{"formula": "SiO₂(101) (α-cristobalite, single SiOH: 4.9 nm⁻²)", "case": "N atom (in a molecule with no bond to the surface; bonded to 2 H and C; accepting an H bond from O, donating an H bond to O) of intact adsorbed (3-aminopropyl)triethoxysilane, surface concentration Γ = 0.61 nm⁻²", "xc": "r2SCAN+rVV10", "shortest N–H bond length [Å]": 1.01, "largest bond length d(N–H) [Å]": 1.02, "N–C bond length [Å]": 1.47, "acceptor···H separation in the H bond accepted from O–H [Å]": 1.54, "H···O hydrogen-bond length (as donor) [Å]": 2.29, "Δz above the uppermost heavy atom of the adsorbate-free surface [Å]": 1.3}
{"formula": "AlN(0001), with NH2 on three in four of the top Al atoms and NH3 on the rest", "case": "surface N atom (bonded to 2 H and Al, and to Al of the adsorbate; accepting an H bond from N, donating 2 H bonds to N; 0.1 Å above the adsorbate-free surface's top heavy atom) beside intact adsorbed AlMe3, coverage 1.00 per nm²", "xc": "r2SCAN+rVV10", "remark": "the slab has an unscreened polarization field", "shortest N–H bond length [Å]": 1.03, "largest bond length d(N–H) [Å]": 1.04, "N–Al bond length [Å]": 1.95, "substrate–adsorbate bond distance d(N–Al) [Å]": 2.09, "acceptor···H separation in the H bond accepted from N–H [Å]": 2.23, "shortest donated H···N hydrogen-bond length [Å]": 1.88}
{"formula": "NH₂/NH-terminated β-Si₃N₄(0001) with 6.0 NH₂ nm⁻² and 6.0 NH nm⁻²", "case": "surface N atom (bonded to 3 H and Si; donating an H bond to Cl, donating an H bond to N; level with the adsorbate-free surface's top heavy atom) beside intact adsorbed TaCl5, surface concentration Γ = 0.67 nm⁻²", "xc": "r2SCAN+rVV10", "remark": "a bond of the surface opens", "shortest N–H bond length [Å]": 1.02, "largest bond length d(N–H) [Å]": 1.06, "N–Si bond length [Å]": 1.83, "H···Cl hydrogen-bond length (as donor) [Å]": 2.14, "H···N hydrogen-bond length (as donor) [Å]": 1.75}
{"formula": "Si(100)-(2×1):H,NH₂ with one of each on every dimer and all NH₂ along the same edge of the row", "case": "surface N atom (bonded to 2 H and Si, and to In of the adsorbate; donating an H bond to N; 0.1 Å below the adsorbate-free surface's top heavy atom) beside intact adsorbed InMe3, surface concentration Γ = 0.85 nm⁻²", "xc": "r2SCAN+rVV10", "shortest N–H bond length [Å]": 1.02, "largest bond length d(N–H) [Å]": 1.03, "N–Si bond length [Å]": 1.80, "substrate–adsorbate bond distance d(N–In) [Å]": 2.39, "H···N hydrogen-bond length (as donor) [Å]": 2.30}
{"formula": "GaN(101̄0) (clean surface)", "case": "N atom (bonded to 2 H and C, and to Ga of the surface; donating an H bond to N) of intact adsorbed aniline, surface concentration Γ = 1.01 nm⁻²", "xc": "r2SCAN+rVV10", "shortest N–H bond length [Å]": 1.01, "largest bond length d(N–H) [Å]": 1.04, "N–C bond length [Å]": 1.43, "distance from adsorbate N to the bonded surface Ga atom [Å]": 2.10, "H···N hydrogen-bond length (as donor) [Å]": 2.03, "Δz above the uppermost heavy atom of the adsorbate-free surface [Å]": 1.8}
{"formula": "hydroxylated monoclinic HfO₂(1̄11) surface (2.3 terminal OH/nm², 2.3 bridging OH/nm²)", "case": "N atom (bonded to 3 H, and to Hf of the surface; donating an H bond to O) of intact adsorbed NH3, surface concentration Γ = 0.76 nm⁻²", "xc": "r2SCAN+rVV10", "shortest N–H bond length [Å]": 1.01, "largest bond length d(N–H) [Å]": 1.03, "distance from adsorbate N to the bonded surface Hf atom [Å]": 2.35, "H···O hydrogen-bond length (as donor) [Å]": 1.91, "Δz above the uppermost heavy atom of the adsorbate-free surface [Å]": 0.5}
{"formula": "O-terminated TiN(111) (1 ML of O on the sites of the next N layer, with H on one third of the O atoms)", "case": "N atom (in H5N2, which has no bond to the surface; bonded to 3 H and N; donating 2 H bonds to O) of reacted N2H4 (turned into H5N2 (with H from the slab, with no bond to the surface)), surface concentration Γ = 1.08 nm⁻²", "xc": "r2SCAN+rVV10", "remark": "an idealized termination; other products may be lower", "shortest N–H bond length [Å]": 1.01, "largest bond length d(N–H) [Å]": 1.06, "interatomic distance between bonded N atoms [Å]": 1.45, "shortest donated H···O hydrogen-bond length [Å]": 1.61, "Δz above the uppermost heavy atom of the adsorbate-free surface [Å]": 2.0}
{"formula": "amorphous Si2N2O with 1.7 NH2, 3.4 OH and 3.4 NH per nm²", "case": "surface N atom (bonded to 2 H and 2 Si; donating an H bond to N, donating an H bond to O; 2.1 Å below the adsorbate-free surface's top heavy atom) beside reacted hexafluoroacetylacetone (enol) (split into C5HF6O2 (with no bond to the surface) and H (on N)), surface concentration Γ = 0.85 nm⁻²", "xc": "r2SCAN+rVV10", "remark": "one small patch, and a learned potential made the glass; the surface is metastable, as it has a lower form; other products may be lower", "shortest N–H bond length [Å]": 1.03, "largest bond length d(N–H) [Å]": 1.07, "shortest N–Si bond length [Å]": 1.78, "largest bond length d(N–Si) [Å]": 1.79, "H···N hydrogen-bond length (as donor) [Å]": 2.13, "H···O hydrogen-bond length (as donor) [Å]": 1.60}
{"formula": "bare NiSi(010), in the setting Pnma, whose b is the shortest axis", "case": "N atom (bonded to 2 H and C) of intact adsorbed aniline, coverage 0.89 per nm²", "xc": "r2SCAN+rVV10", "remark": "the thin slab distorts; the surface is metastable, as it has a lower form", "shortest N–H bond length [Å]": 1.01, "largest bond length d(N–H) [Å]": 1.02, "N–C bond length [Å]": 1.33, "Δz above the uppermost heavy atom of the adsorbate-free surface [Å]": 2.5}